monoclinic VP2O7 (space group No. 5)
functional: r²SCAN+U
heat of formation: -2.4 eV per atom

CdTlAs (space group P4/nmm)
functional: r²SCAN+rVV10
heat of formation: -0.1 eV per atom

tetragonal HgAl2P2O8 (space group No. 121)
functional: r²SCAN
heat of formation: -2.6 eV per atom

orthorhombic Ag3Na4F8 (space group No. 65)
functional: r²SCAN
heat of formation: -2.1 eV per atom